Q: What does HSE06 give for an O vacancy with added F near the interface of Al2O3 on Ga-terminated GaAs(001) (0.1 Å into the amorphous Al2O3 from interface 1, the upper cation-terminated (001) face of GaAs against Al2O3) (remark: one site in one model; includes a wider rearrangement of the stack; not checked against measurements)?
A: The Eb(F) at constant q = +1 (vs. free F atom, Eb > 0 means bound) is 5.29 eV and the Eb(F) at constant q = 0 (vs. free F atom, Eb > 0 means bound) is 4.42 eV.

Q: What does r2SCAN give for a Si dangling bond (backed by two Si and one O) with added F near the interface of Al-doped HfO2/SiO2 on Si(001) (depth 0.6 Å in the Si, upper (001) face against SiO2, interface 1) (remark: one site in one model; the site was built around H, so may be tight; a lower structure may be missing; not checked against measurements)?
A: The Eb(F) at constant q = 0 (vs. free F atom, Eb > 0 means bound) is 6.28 eV, the binding energy referenced to a single F atom in vacuum (p-type limit with EF at the Si VBM, positive for exothermic binding) is 6.20 eV, the energy required to remove F as a free atom with EF at the center of the Si bandgap is 6.28 eV and the binding energy relative to an isolated F atom with the Fermi level at the Si conduction band minimum (positive = bound) is 6.28 eV.

Task: estimate the HSE06 result for a •N≡Ga2Al dangling bond with an added F, near the interface of Si3N4 on polar-face Al0.25Ga0.75N (N-face Al0.25Ga0.75N(000-1)/Si3N4, interface no. 2, 1.1 Å on the Al0.25Ga0.75N side) (remark: one site in one model; the site was built around H, so may be tight; a lower structure may be missing; a nearby site is lower; a lower state of another sort isn't counted; not checked against measurements).
Answer: Eb(F) at constant q = 0 (vs. free F atom, Eb > 0 means bound) 2.57 eV and F BE w.r.t. isolated atom (Fermi level at Al0.25Ga0.75N VB maximum, positive = bound) 2.57 eV

Task: estimate the HSE06 result for an undercoordinated C site (three Si neighbors, one dangling bond) to which F has been added near the boundary between SiO2 and 4H-SiC(11-20) (Δz = 0.9 Å into 4H-SiC from interface 2) (remark: one site in one model; the site was built around H, so may be tight; a lower structure may be missing; the passivant doesn't stay bonded at the defect; the defect moves or rebonds away from this site; its depth differs with its charge; not checked against measurements).
Answer: Eb(F) at constant q = -1 (vs. free F atom, Eb > 0 means bound) 3.12 eV

Task: estimate the r2SCAN result for nitrogen on the oxygen site with added fluorine near the interface of a-SiO2 on a-InGaZnO4 (d_int = 3.0 Å (in a-InGaZnO4, from interface #1)) (remark: one site in one model; its depth differs with its charge; not checked against measurements).
Answer: Eb(F) at constant q = -1 (vs. free F atom, Eb > 0 means bound) 2.78 eV

Q: What does HISS give for the F-decorated V_O near the interface between the (100) face of orthorhombic Hf0.5Zr0.5O2 and amorphous SiO2 (at a depth of 3.0 Å in orthorhombic Hf0.5Zr0.5O2, measured from interface 1) (remark: one site in one model; not checked against measurements)?
A: The Eb(F) at constant q = +1 (vs. free F atom, Eb > 0 means bound) is 7.05 eV and the binding energy (positive if bound) relative to a free F atom (Fermi level at the CBM of orthorhombic Hf0.5Zr0.5O2) is 4.45 eV.

Q: What does r2SCAN give for Al on Ga's site with added F near the interface of amorphous HfO2 on amorphous InGaZnO4 (6.4 Å into the amorphous InGaZnO4 from interface 1) (remark: one site in one model; not checked against measurements)?
A: The Eb(F) at EF = EV of a-InGaZnO4 (vs. free F atom, Eb > 0 means bound) is 2.17 eV, the fluorine binding energy (positive when bound, relative to the free atom) for a midgap Fermi level in amorphous InGaZnO4 is 2.92 eV and the binding energy with respect to atomic F (positive = exothermic binding) at EF = EC of amorphous InGaZnO4 is 3.68 eV.

Q: What does r2SCAN+rVV10 give for F at an O vacancy near the interface of amorphous Al2O3 with SnO(001) (d_int = 1.1 Å (in a-Al2O3, from interface #1)) (remark: one site in one model; includes a wider rearrangement of the stack; not checked against measurements)?
A: The Eb(F) at constant q = 0 (vs. free F atom, Eb > 0 means bound) is 5.34 eV.